* spinel Zn2SnO4 (space group Fd-3m, cubic), neutral vacancy on the zinc sublattice, 28-atom cell: r2SCAN calculated largest energy gap near the Fermi level 0.930 eV, calculated HOMO-LUMO gap 0.000 eV
* monoclinic RuCo2NiSi8 (space group P2/m, monoclinic): PBE volume 14 Å^3/atom
* HfPtS2Te2 (space group Pm): PBE+D3(BJ) formation energy from the elements -0.7 eV per atom
* orthorhombic Nb2VSn(010) surface (space group Ama2, orthorhombic), 7.3 Å film: PET-OMat-S (machine-learned potential) E_surf 2.0 J/m^2